Computed values

BEEF-vdW on rescaled rev-vdW-DF2 geometries run on Pt_Co in CoSi(100) (Co/Si-terminated, site depth 3.0 Å) (remark: the same calculation in rev-vdW-DF2 missed its lab check on pure metals) finished: energy of segregation from the corresponding site 4.3 Å deep to this site (negative if favorable) = -0.12 eV
r2SCAN (VASP) run on cubic Si (Fd-3m), Sn substituting for Si at the (111) coherent twin boundary, q = 0 (remark: not checked against measurements) finished: segregation energy at the site closest to the fault plane (negative = bound) = -0.055 eV
PBEsol on r2SCAN geometries run on hexagonal Zr (P63/mmc), Cu replacing Zr at the I2 fault, (0001) plane, (remark: not checked against measurements) finished: segregation energy at the site closest to the fault plane (negative = bound) = 0.014 eV, segregation energy at the lowest-energy site near the fault (negative = bound) = -0.102 eV
RPBE on r2SCAN geometries run on hexagonal Ru (P63/mmc), Pb replacing Ru at the I2 fault, (0001) plane, (remark: not checked against measurements; the reference site may not be converged) finished: segregation energy at the site closest to the fault plane (negative = bound) = -0.972 eV
rev-vdW-DF2 run on B in place of one Ti atom in the top plane of the Si/Ti-terminated C54-TiSi2(131) surface, unit cell with a < b < c, B leaves the site during geometry optimization (remark: this method missed its lab check on pure metals; metastable, as the impurity lies lower away from the site; reference state: metastable, as the impurity lies lower away from the site) finished: energy of segregation from the corresponding site 4.6 Å deep to this site (negative if favorable) = -2.17 eV
HSE06 on r2SCAN geometries (VASP) run on cubic AlN (F-43m), interstitial helium at an intrinsic stacking fault on the (111) plane, q = 0 (remark: not checked against measurements) finished: segregation energy for the most stable site in the planar fault, with negative values meaning binding = -0.332 eV
r2SCAN (VASP) run on cubic GaAs (F-43m), B_Ga at the ISF on the (111) plane, q = 0 (remark: not checked against measurements) finished: segregation energy at the site closest to the fault plane (negative = bound) = 0.041 eV, segregation energy at the lowest-energy site near the fault (negative = bound) = -0.007 eV
PBEsol on r2SCAN geometries run on hexagonal InN (P63mc), N-site Si at an IDB* on the (10-10) plane, q = -1 (remark: not checked against measurements) finished: segregation energy at the site closest to the fault plane (negative = bound) = 0.140 eV, segregation energy at the lowest-energy site near the fault (negative = bound) = -0.005 eV
HSE06 on r2SCAN geometries run on cubic InAs (F-43m), B substituting for In at the (111) coherent twin boundary, rotational twin, defect charge q = 0 (remark: not checked against measurements) finished: segregation energy at the site closest to the fault plane (negative = bound) = 0.043 eV, segregation energy at the lowest-energy site near the fault (negative = bound) = -0.019 eV
r2SCAN run on cubic ZnSe (F-43m), Cl substituting for Se at the (111) coherent twin boundary, rotational twin, defect charge q = +1 (remark: not checked against measurements) finished: dopant segregation energy at the site closest to the fault plane, taken from the side of the polar fault with the lower dopant energy, negative values meaning segregation is favored = -0.014 eV
rev-vdW-DF2 run on Cu in place of one Si atom in the top plane of the Mo/Si-terminated tetragonal MoSi2(110) surface (remark: this method missed its lab check on pure metals; reference state: run without spin, though it may be magnetic) finished: energy of segregation from the corresponding site 4.5 Å deep to this site (negative if favorable) = -1.23 eV
r2SCAN run on BN (F-43m), Sn on N's site at the coherent twin boundary on (111), a rotation twin, charge -1 (remark: not checked against measurements) finished: dopant segregation energy at the site closest to the fault plane, taken from the side of the polar fault with the lower dopant energy, negative values meaning segregation is favored = -0.304 eV